Calculated properties

Mo((CH3)3CN)2(CH3NCH2)(N(CH3)2) adsorbed on Mo(321) / optB88-vdW//rev-vdW-DF2 (remark: the same calculation in rev-vdW-DF2 missed its lab check; some starts fell apart, so it may be short-lived) / formation energy taking Mo(s), CH4(g), NH3(g) and H2(g) as the reference states: 4.87 eV
diamond cubic Si [Fd-3m], interstitial Fe next to interstitial H, charge +1, spin 1, about Cs symmetry, nucleus: H with 2 Si at 1.64 to 1.72 Å, part of the defect, 3.09 Å from the atom with the most spin / HSE06 / A_iso(¹H): -84.7 MHz / T(¹H) (A∥ = A_iso + 2T): 3.07 MHz / net spin within the atom's Voronoi cell: -0.085 electrons / l = 0 projected spin population in the atom's PAW sphere: -0.043 electrons